First-principles data

In3As2Sb [P3m1]; rSCAN; formation energy: -0.31 eV per atom
ordered Ti$_{0.5}$Hf$_{0.5}$Se$_2$ [Imma]; DFT-r2SCAN; formation energy: -1.41 eV per atom
Mg$_7$Tb$_{13}$Co$_4$ [R3m]; DFT-PBE; formation energy: -0.13 eV per atom
KLiTa$_2$O$_6$ [R3]; DFT-PBEsol; formation energy: -2.72 eV per atom
Ca$_2$PbCl$_6$ [P$\bar{3}$m1]; LAK (remark: doubtful: it includes the strain energy of another functional's geometry); formation energy: -2.36 eV per atom
Sc5InN6 [P2/m]; PW91 (remark: doubtful: it includes the strain energy of another functional's geometry); formation energy: -1.57 eV per atom
Mo$_3$Co$_2$Ni [Cmmm]; PET-OMat-S (machine-learned potential); formation energy: 0.02 eV per atom
RbLaTiO4 [I4mm]; MACE-MPA-0 (machine-learned potential); formation energy: -3.01 eV per atom
ScCuMn$_2$S$_4$ [P4/mmm]; DFT-PBEsol (remark: doubtful: it includes the strain energy of another functional's geometry); formation energy: -0.63 eV per atom
Sn$_2$GeSiO$_8$ [Cmmm]; WC (remark: doubtful: it includes the strain energy of another functional's geometry); formation energy: -1.90 eV per atom
Ag$_2$In [Amm2]; PBE+D3(BJ) (remark: doubtful: it includes the strain energy of another functional's geometry); formation energy: -0.01 eV per atom
K$_3$SbS$_3$ (potassium thioantimonite) [R3c]; r2SCAN+D4 (remark: doubtful: it includes the strain energy of another functional's geometry); formation energy: -1.17 eV per atom
Ga$_2$AlP$_3$ [P6$_3$mc]; PBEsol+D3(BJ); formation energy: -0.41 eV per atom
Fe$_3$NiSb$_4$ [P2/m]; SevenNet-l3i5 (machine-learned potential); formation energy: -0.08 eV per atom
Cd2HgZnS4 [P3m1], P3m1 order with 30% unlike pairs; DFT-PBEsol; formation energy: -0.54 eV per atom
Sn$_3$PbSeS$_3$ [Immm]; r2SCAN+rVV10+SOC (remark: doubtful: it includes the strain energy of another functional's geometry); formation energy: -0.49 eV per atom